DFT results

Q: What does DFT (r2SCAN) give for an O atom (neighbours Ga at 1.86 Å (which has 4 O), In at 2.13 Å (5 O), In at 2.23 Å (5 O), In at 2.31 Å (6 O); 2.62 Å from the defect) at an O vacancy (charge +2; the missing O was bonded to 1 In and 2 Ga; nearest metals Ga at 2.0 Å, In at 2.4 Å, Ga at 2.6 Å, Zn at 2.6 Å and In at 3.2 Å) in amorphous multicomponent oxide with In, Ga and Zn cations in a mole ratio of 1:2:1 (remark: such values missed their lab check; a learned potential made the glass; includes a lasting rearrangement of the glass)?
A: The nuclear quadrupole coupling constant C_Q of ¹⁷O is 2.01 MHz and the asymmetry parameter of the nuclear quadrupole interaction is 0.80.

Q: What does hybrid DFT (HSE06) give for the N_{O}–Ga_{Zn} pair in GaInO4Zn (space group #10) (cation-ordered structure, lowest-energy configuration for each charge state) (remark: not checked against measurements)?
A: The formation energy relative to the unstrained crystal at -1.5% hydrostatic volume strain, defect charge 0 is -13 meV, the formation energy relative to the unstrained crystal at +1.5% hydrostatic volume strain, defect charge 0 is 15 meV, the E_form(ε_biax = -2%) − E_form(ε_biax = 0), (001) plane, q = 0 is -51 meV, the E_form(ε_biax = +2%) − E_form(ε_biax = 0), (001) plane, q = 0 is 76 meV, the strain-induced shift in formation energy for charge state q = 0, uniaxial stress along [100], ε = -1% is -11 meV and the strain-induced shift in formation energy for charge state q = 0, uniaxial stress along [100], ε = +1% is 12 meV.

Task: estimate the r2SCAN-D4//ωB97X-D3(BJ) result for the HfF2⁺ + O + 2e⁻ channel in electron ionization of gaseous HfOF2 (remark: not checked against measurements).
Answer: 0 K thermochemical threshold energy 14.59 eV

Q: What does RPBE-D3//r2SCAN+rVV10 give for HfCl4 adsorbed on bare InAs(110) (coverage 0.64 per nm², intact) (remark: the same calculation in r2SCAN+rVV10 missed its lab check)?
A: The adsorption energy E_ads (negative = exothermic) is -0.95 eV.

Task: estimate the r2SCAN+rVV10 with HSE06 band edges result for the Co_{i} defect in 2H-Se2W (space group #194) (under the most favourable growth conditions for the dopant, Δμ_Co = 0 eV relative to the elemental phase) (remark: a lower state may be missing; not checked against measurements).
Answer: formation energy in the +2 charge state with the Fermi level at the valence band maximum 1.47 eV, formation energy in the +1 charge state with the Fermi level at the valence band maximum 1.34 eV, formation energy in the 0 charge state with the Fermi level at the valence band maximum 2.14 eV, formation energy in the -1 charge state with the Fermi level at the valence band maximum 3.09 eV and defect formation energy at mid-gap 2.09 eV

Q: What does transition-state theory with Eckart tunneling on ωB97M-V//ωB97X-D3(BJ) give for the gas-phase ligand exchange SiH2Cl2 + Zn(C2H5)2 → SiHCl2CH2CH3 + ZnH(C2H5) (remark: not checked against measurements)?
A: The log10 P_rxn (per collision, T = 100 °C, high-pressure limit) is -20.6, the log10 P_rxn (per collision, T = 200 °C, high-pressure limit) is -17.5, the log10 P_rxn (per collision, T = 300 °C, high-pressure limit) is -15.6 and the log10 P_rxn (per collision, T = 400 °C, high-pressure limit) is -14.1.

Q: What does r2SCAN+rVV10 give for a Pca2_1 Hf0.5Zr0.5O2 (011) slab in vacuum (12 cation layers) (polar axis along c, alternating Hf and Zr planes, 1 OH⁻ adsorbed on the positive surface and 1 H⁺ on the negative surface per 37 Å² cell) (remark: not checked against measurements)?
A: The projection of the mid-slab polar displacement onto its bulk direction, normalized by the bulk magnitude is 104 %, the magnitude of the in-plane cation–anion polar displacement at the film center is 0.204 angstrom and the u_cation − u_anion at the slab center, projected on the normal pointing to the positive face is 0.219 angstrom.

Task: estimate the rev-vdW-DF2 result for EtOH adsorbed on W(110), with half a layer of O in threefold hollows (2×1) (molecularly adsorbed at 0.88 per nm²) (remark: not checked against measurements).
Answer: adsorption energy E_ads (negative = exothermic) -0.86 eV